Calculated properties

r2SCAN+U+rVV10 gives monoclinic Al₂Cl₈Ti (P2₁/c) an average titanium spin moment with its induced spin polarisation included of 2 μB.
r2SCAN+rVV10 predicts that monoclinic Se₅Te (C2) has a shear modulus G of 12.2 GPa, an elastic modulus (E) of 30.8 GPa, a ν of 0.26, a ρ of 5.18 g/cc, a bulk modulus of elasticity of 16.2 GPa and a universal anisotropy index A^U of 6.7.
r2SCAN gives tetragonal AuMg₆Sn (P4/mmm) a volume-normalised absorption cross-section of a small spherical particle in water over 400–700 nm of 11 μm²/μm³ and a volume-normalised absorption cross-section of a small spherical particle in water over 700–1350 nm of 3.2 μm²/μm³.
r2SCAN+rVV10 predicts that monoclinic InSbSe (Cm) has a hull distance of 31 meV atom⁻¹, an energy of cohesion of 3.12 eV/atom, a ρ of 5.93 g/cc and a ΔHf (incl. SOC) of -0.404 eV/atom.